Task: estimate the r²SCAN result for vacancy-trapped carbon in Ta (tantalum metal) [P4₂/mnm] (ground-state Ta vacancy site, C bonded to 7 Ta, strong relaxation moves host Ta off their sites).
Answer: shortest C-Ta distance 2.07 Å and distance of C from the nearest ideal Ta site (a vacated one) 1.45 Å